Calculated properties

CeRuPO (space group No. 129), (100) surface, 6.0 Å film by PBEsol => average nearest-neighbor distance 2.254 Å, film thickness (nucleus to nucleus) 4.037 Å, shortest nearest-neighbor distance 2.219 Å
AuSe, (010)-oriented film, about 8 Å thick, with Ag for the outermost Au by HSEsol => computed band-gap energy 0.6 eV
diamond cubic Si (space group Fd-3m), (311) surface, 9.8 Å film, hydrogen-capped by HSE06@PBE => computed band-gap energy 2.0 eV; vs lab value: bulk Si (Fd-3m): band gap 1.1 eV (bulk)
Ge$_{2}$CO$_{2}$ (space group No. 119), two-dimensional structure, 2 layers by PBE+D3(BJ) => ionization energy 7.5 eV
Sr$_{2}$NF (space group No. 166) by HSE06 => computed band-gap energy 2.5 eV
CuPt-ordered InAlP$_{2}$ (space group No. 160), In-site Hg (HgIn), 1 in 7 by PBEsol => energy of substitution 1.4 eV
AlCu (space group No. 166), (10-10) surface, 5.6 Å film by PET-OMat-S (machine-learned potential) => surface formation energy 1.1 J/m^2
cubic InN by PBE => maximum zone-centre vibrational frequency of the computational cell 540.1 1/cm
Ru2NbVO8 (space group Immm) by PBEsol => mean interatomic distance between vanadium and its 6 nearest neighbouring atoms 1.906 Å
MoWPt$_{4}$NiSi$_{5}$ (space group No. 6) by SevenNet-l3i5 (machine-learned potential) => formation energy per atom -0.5 eV per atom
orthorhombic La$_{2}$CuO$_{4}$, neutral La monovacancy (VLa), 28-atom cell by PBE => mean density of states in a window of roughly ±0.4 eV centred on E$_{F}$ 0.320 states/eV per atom
HfGa (space group No. 187), (11-20) surface, 7.8 Å film by PBEsol (remark: doubtful: it includes the strain energy of another functional's geometry) => surface formation energy 1.5 J/m^2
hexagonal close-packed Zn, (10-10) surface, 9.1 Å film by PBE+D4 => work function Φ 4.3 eV; vs lab value: Zn (P63/mmc): work function 4.31 eV (293 K, photoelectric threshold)
Al$_{5}$PAs$_{3}$Sb (space group No. 44) by PBE => unit cell dimension a 4.093 Å, cell length b 4.094 Å, length of lattice vector c 28.89 Å
Sb$_{4}$SSe$_{2}$Te$_{3}$ (space group No. 8), two-dimensional structure, 1 layer by PBE+D3(BJ) => average nearest-neighbor distance 2.869 Å, thickness between the outermost atoms 7.352 Å, unit cell dimension a 4.097 Å, cell length b 7.070 Å
KYS$_{2}$ (space group No. 166), (11-20) surface, 4.1 Å film by r²SCAN+D3(BJ) => surface formation energy 0.7 J/m^2
CsICl$_{2}$ (space group No. 166), neutral Cl monovacancy (VCl), 32-atom cell, from the pure elements by PBE+D4 (remark: doubtful: it includes the strain energy of another functional's geometry) => E$_{form}$ 1.8 eV
TiMoSi$_{4}$ (space group No. 22), (110) surface, 8.2 Å film by PBE => surface formation energy 2.3 J/m^2
NbTi$_{3}$Si$_{4}$ (space group No. 47) by PET-OMat-S (machine-learned potential) => average volume per atom 15 Å^3/atom
fluorite-type PtAl2 (space group Fm-3m), Sn substituting for Al, 1 in 16 by PBEsol => unit cell dimension a 5.930 Å, ⟨d⟩ from the doped site to its 4 NNs 2.632 Å, change in average atomic volume 1.772 %
HfSnGe$_{2}$O$_{8}$ (space group No. 5), neutral H interstitial (H$_{\mathrm{i}}$), 24-atom cell, from the pure elements by r²SCAN => E$_{form}$ 2.1 eV
SnGeSi$_{6}$C$_{8}$ (space group No. 8) by PET-MAD-S 1.6 (machine-learned potential) => B$_{0}$ 194 GPa
Mo3TaS6Se2 (space group P3m1), neutral Mo vacancy (site 3 of 3), 36-atom cell by LDA => mean density of states in a window of roughly ±0.4 eV centred on E$_{F}$ 0.398 states/eV per atom
Cs2AgInCl6 double perovskite (space group Fm-3m) by PBE (remark: doubtful) => average high-frequency dielectric constant 3.647, static refractive index n(0) averaged over directions 1.910